Task: estimate the PBEsol on HSE06 geometries result for an O vacancy with added 2 F (charge 0; 0.4 Å into the amorphous SiO2 from the interface; nearest its centre are F at 1.0 Å, F at 1.4 Å and Si at 2.1 Å) in a stack of SiO$_2$/Si(001) (model 2) (remark: atoms' shifts narrowly missed their lab check; one small model of the interface).
Answer: initial-state Si 2p BE with the defect minus that without it, for one atom 2.1 Å from the defect center -0.14 eV, initial-state Si 2p BE with the defect minus that without it, for one atom 2.2 Å from the defect center 0.10 eV, initial-state O 1s BE with the defect minus that without it, for one atom 2.4 Å from the defect center 0.07 eV, initial-state O 1s BE with the defect minus that without it, for one atom 3.0 Å from the defect center 0.09 eV, initial-state Si 2p BE with the defect minus that without it, for one atom 3.4 Å from the defect center 0.02 eV and initial-state O 1s BE with the defect minus that without it, for one atom 3.5 Å from the defect center 0.22 eV